Simulation summary

a 6-atom Ru cluster on monolayer MoTe2, lowest form found, unreacted with the surface
functional: r²SCAN+rVV10
remark: this method missed its lab check; an atom lies within the surface; includes the cost of raising sunken adatoms to the surface; rests on an intact structure that is metastable against reacting with the surface; its magnetic state differs between methods
energy gain per atom on clustering of isolated adatoms (positive if clustering is favorable): -0.10 eV
dissociation energy for loss of one atom as an isolated adatom: 0.70 eV

a 2-atom Ag cluster on α-cristobalite SiO2(101) with 2.4 OSiMe3 and 2.4 OH per nm², lowest form found, unreacted with the surface
functional: DFT-PBEsol
remark: the same calculation in r2SCAN+rVV10 missed its lab check; an atom lies within the surface; may include a change of the surface itself; the flat form isn't level
energy gain per atom on clustering of isolated adatoms (positive if clustering is favorable): 1.08 eV
dissociation energy for loss of one atom as an isolated adatom: 2.15 eV

zinc cluster containing 4 atoms, supported on molybdenum(110), putative global minimum, unreacted with the surface
functional: DFT-PBEsol
remark: the same calculation in r2SCAN+rVV10 missed its lab check
energy gain per atom on clustering of isolated adatoms (positive if clustering is favorable): 0.19 eV
dissociation energy for loss of one atom as an isolated adatom: 0.28 eV
E_form per atom (vs. bulk metal): -0.43 eV
energy released per atom on forming the adsorbed cluster from free gas-phase atoms (positive if exothermic): 2.01 eV
splitting energy into 2-atom + 2-atom adsorbed clusters: 0.35 eV

clean Ta-terminated θ-TaN(0001) surface with an adsorbed Re_2 cluster, putative global minimum, unreacted with the surface
functional: DFT-PBEsol
remark: the same calculation in r2SCAN+rVV10 missed its lab check
energy gain per atom on clustering of isolated adatoms (positive if clustering is favorable): -0.03 eV
dissociation energy for loss of one atom as an isolated adatom: -0.06 eV
E_form per atom (vs. bulk metal): 1.19 eV
energy released per atom on forming the adsorbed cluster from free gas-phase atoms (positive if exothermic): 7.59 eV

a 5-atom Ni cluster on Si(111), with one CH3 on each top Si atom, lowest form found, unreacted with the surface
functional: DFT-PBEsol
remark: the same calculation in r2SCAN+rVV10 missed its lab check; an atom lies within the surface; the lowest form lies wholly beneath the top layer; a larger cell may hold a lower, longer shape
energy gain per atom on clustering of isolated adatoms (positive if clustering is favorable): 0.29 eV
dissociation energy for loss of one atom as an isolated adatom: 0.40 eV
E_form per atom (vs. bulk metal): 0.20 eV
splitting energy into 3-atom + 2-atom adsorbed clusters: 0.86 eV

3-atom tin nucleus on the clean RuAl(110) surface, putative global minimum, unreacted with the surface
functional: r²SCAN+rVV10
remark: this method missed its lab check; the program warned about an electronic state; the slab's magnetism may be an artefact
energy gain per atom on clustering of isolated adatoms (positive if clustering is favorable): -0.09 eV
dissociation energy for loss of one atom as an isolated adatom: -0.14 eV
energy released per atom on forming the adsorbed cluster from free gas-phase atoms (positive if exothermic): 4.56 eV

Sb_4 cluster on 1L-MoSe2, putative global minimum, unreacted with the surface
functional: DFT-PBEsol
remark: the same calculation in r2SCAN+rVV10 missed its lab check
energy gain per atom on clustering of isolated adatoms (positive if clustering is favorable): 2.36 eV
dissociation energy for loss of one atom as an isolated adatom: 3.84 eV
energy released per atom on forming the adsorbed cluster from free gas-phase atoms (positive if exothermic): 2.70 eV
splitting energy into 2-atom + 2-atom adsorbed clusters: 3.36 eV

zinc cluster containing 3 atoms, supported on silver(111), putative global minimum, unreacted with the surface
functional: RPBE
remark: the same calculation in r2SCAN+rVV10 missed its lab check
energy gain per atom on clustering of isolated adatoms (positive if clustering is favorable): 0.13 eV
dissociation energy for loss of one atom as an isolated adatom: 0.30 eV
E_form per atom (vs. bulk metal): 0.27 eV
energy released per atom on forming the adsorbed cluster from free gas-phase atoms (positive if exothermic): 0.47 eV